DFT (LDA) gives YAg2Au2In in No. 44 (remark: doubtful: the cell and its end members may not have kept one structure) an energy of mixing from YAg4In and YAu4In in the F-43m structure of -33.89 meV/atom.